Calculated properties

According to DFT-LDA, CaSr₂Te₃ (space group P3̄m1) has an elastic constant C13 of 29.80 GPa, an elastic constant C33 of 63.43 GPa, an elastic constant C44 of 34.21 GPa, a Poisson's ratio (Hill average) of 0.250, a longitudinal speed of sound in a polycrystal of 3.845 km/s and a transverse speed of sound in a polycrystal of 2.221 km/s. According to HSE06 hybrid DFT, AlMn₂LaMg (space group I4̄m2) (remark: doubtful: it relaxed to a cell whose proportions differ from the given one's by over 8%) has an elastic constant C13 of 43.36 GPa, an elastic constant C33 of 68.89 GPa, an elastic constant C44 of 32.67 GPa, a largest spin moment on one atom of 4.558 μB, a Poisson's ratio (Hill average) of 0.329 and a longitudinal speed of sound in a polycrystal of 4.258 km/s. At the DFT-LDA level, zinc silicon nitride (space group R3m) shows an elastic constant C13 of 106.7 GPa, an elastic constant C33 of 401.9 GPa, an elastic constant C44 of 76.36 GPa, a Poisson's ratio (Hill average) of 0.295, a longitudinal speed of sound in a polycrystal of 8.065 km/s and a transverse speed of sound in a polycrystal of 4.347 km/s. According to r2SCAN meta-GGA, BaLa2Ir (space group R3m) has an elastic constant C13 of 11.58 GPa, an elastic constant C33 of 25.38 GPa, an elastic constant C44 of 6.19 GPa, a Poisson's ratio (Hill average) of 0.320, a longitudinal speed of sound in a polycrystal of 2.343 km/s and a transverse speed of sound in a polycrystal of 1.205 km/s. At the GGA-PBEsol level, Al₅As₄Sb (space group R3m) shows an elastic constant C13 of 35.66 GPa, an elastic constant C33 of 132.6 GPa, an elastic constant C44 of 32.09 GPa, a Poisson's ratio (Hill average) of 0.269, a Vickers hardness (empirical estimate) of 5.544 GPa and a longitudinal speed of sound in a polycrystal of 5.498 km/s. At the GGA-PBEsol level, YAgS2 (space group P-3m1) shows an elastic constant C13 of 46.50 GPa, an elastic constant C33 of 137.2 GPa, an elastic constant C44 of 4.50 GPa and a Poisson's ratio (Hill average) of 0.401. According to GGA-PBEsol, Cu₂MgSiTe₄ (space group I4̄2m) has an elastic constant C13 of 44.87 GPa, an elastic constant C33 of 68.74 GPa, an elastic constant C44 of 27.86 GPa, a Poisson's ratio (Hill average) of 0.331, a longitudinal speed of sound in a polycrystal of 3.943 km/s and a transverse speed of sound in a polycrystal of 1.981 km/s. At the GGA-PBEsol level, Be₄Mg₂S₃Se₃ (space group P3m1) shows an elastic constant C13 of 38.53 GPa, an elastic constant C33 of 158.6 GPa, an elastic constant C44 of 20.23 GPa, a Poisson's ratio (Hill average) of 0.308, a longitudinal speed of sound in a polycrystal of 5.966 km/s and a transverse speed of sound in a polycrystal of 3.145 km/s. According to GGA-PBEsol, AlCaBa₂ (space group P4/mmm) has an elastic constant C13 of 12.59 GPa, an elastic constant C33 of 16.38 GPa, an elastic constant C44 of 16.02 GPa, a Drude plasma energy (mean over directions) of 2.678 eV, a Drude plasma energy (in the basal plane) of 2.990 eV and a Drude plasma energy (along c) of 1.905 eV. According to GFN1-xTB (tight binding), B5N4P (space group I-4) has an elastic constant C13 of 172.9 GPa, an elastic constant C33 of 580.8 GPa, an elastic constant C44 of 320.7 GPa, a Poisson's ratio (Hill average) of 0.164, a Vickers hardness (empirical estimate) of 40.40 GPa and a longitudinal speed of sound in a polycrystal of 14.12 km/s. At the GGA-PBEsol level, GaAgGeSe₄ (space group I4̄) shows an elastic constant C13 of 30.94 GPa, an elastic constant C33 of 55.99 GPa, an elastic constant C44 of 28.35 GPa, a Poisson's ratio (Hill average) of 0.268, a longitudinal speed of sound in a polycrystal of 3.371 km/s and a transverse speed of sound in a polycrystal of 1.898 km/s. At the GGA-PBEsol level, Al₂CuBa (space group R3̄m) shows an elastic constant C13 of 19.07 GPa, an elastic constant C33 of 79.54 GPa, an elastic constant C44 of 20.55 GPa, a Drude plasma energy (mean over directions) of 4.659 eV, a resistivity times mean free path, ρλ (mean over directions) of 12.99 10⁻¹⁶ Ω m² and a resistivity times mean free path, ρλ (in the basal plane) of 11.17 10⁻¹⁶ Ω m². At the HSE06 hybrid DFT level, Cu₂PtMn (space group I4/mmm) shows an elastic constant C13 of 117.3 GPa, an elastic constant C33 of 177.2 GPa, an elastic constant C44 of 79.41 GPa, a largest spin moment on one atom of 4.370 μB, a Poisson's ratio (Hill average) of 0.323 and a longitudinal speed of sound in a polycrystal of 4.346 km/s. At the GGA-PBEsol level, Pt₂RhTa (space group P4/mmm) shows an elastic constant C13 of 222.1 GPa, an elastic constant C33 of 436.1 GPa, an elastic constant C44 of 173.4 GPa, a Drude plasma energy (mean over directions) of 2.805 eV, a Drude plasma energy (in the basal plane) of 2.622 eV and a Drude plasma energy (along c) of 3.139 eV. At the GGA-PBEsol level, CuNiAg₂ (space group P4/mmm) shows an elastic constant C13 of 142.1 GPa, an elastic constant C33 of 164.8 GPa, an elastic constant C44 of 85.75 GPa, a Drude plasma energy (mean over directions) of 6.138 eV, a Drude plasma energy (in the basal plane) of 6.131 eV and a Drude plasma energy (along c) of 6.150 eV. At the GGA-PBEsol level, Cd₄MgTe₅ (space group I4̄m2) shows an elastic constant C13 of 34.59 GPa, an elastic constant C33 of 50.42 GPa, an elastic constant C44 of 18.81 GPa, a Poisson's ratio (Hill average) of 0.348, a longitudinal speed of sound in a polycrystal of 3.275 km/s and a transverse speed of sound in a polycrystal of 1.580 km/s. According to GGA-PBEsol, AlCu₂Ag (space group P6̄m2) has an elastic constant C13 of 85.53 GPa, an elastic constant C33 of 231.5 GPa, an elastic constant C44 of 44.72 GPa, a Poisson's ratio (Hill average) of 0.325, a longitudinal speed of sound in a polycrystal of 5.028 km/s and a transverse speed of sound in a polycrystal of 2.562 km/s. At the GGA-PBEsol level, RhAgCs₂H₆ (space group P3̄m1) shows an elastic constant C13 of 1.09 GPa, an elastic constant C33 of 122.4 GPa, an elastic constant C44 of 2.77 GPa and a Poisson's ratio (Hill average) of 0.304. At the GGA-PBEsol level, KMg4Bi3 (space group P4/mmm) shows an elastic constant C13 of 10.46 GPa, an elastic constant C33 of 35.41 GPa, an elastic constant C44 of 0.61 GPa and a Poisson's ratio (Hill average) of 0.377. According to GGA-PBEsol, LiCuSc2Se4 (space group I-42m) has an elastic constant C13 of 41.57 GPa, an elastic constant C33 of 52.48 GPa, an elastic constant C44 of 10.86 GPa, a Poisson's ratio (Hill average) of 0.409, a longitudinal speed of sound in a polycrystal of 3.815 km/s and a transverse speed of sound in a polycrystal of 1.494 km/s. At the HSEsol level, CuPd₂Pt (space group P4/mmm) shows an elastic constant C13 of 198.8 GPa, an elastic constant C33 of 264.5 GPa, an elastic constant C44 of 93.00 GPa, a Poisson's ratio (Hill average) of 0.371, a longitudinal speed of sound in a polycrystal of 4.546 km/s and a transverse speed of sound in a polycrystal of 2.061 km/s. At the GGA-PBEsol level, SrBaTe₂ (space group R3m) shows an elastic constant C13 of 21.26 GPa, an elastic constant C33 of 67.55 GPa, an elastic constant C44 of 21.99 GPa, a Poisson's ratio (Hill average) of 0.275, a longitudinal speed of sound in a polycrystal of 3.323 km/s and a transverse speed of sound in a polycrystal of 1.850 km/s. According to GGA-PBEsol, MgCu₂SiS₄ (space group I4̄2m) has an elastic constant C13 of 69.30 GPa, an elastic constant C33 of 101.3 GPa, an elastic constant C44 of 40.66 GPa, a Poisson's ratio (Hill average) of 0.341, a longitudinal speed of sound in a polycrystal of 5.954 km/s and a transverse speed of sound in a polycrystal of 2.928 km/s. At the GGA-PBEsol level, GaAuS₂ (space group R3̄m) shows an elastic constant C13 of 55.10 GPa, an elastic constant C33 of 328.4 GPa, an elastic constant C44 of 8.96 GPa and a Poisson's ratio (Hill average) of 0.368.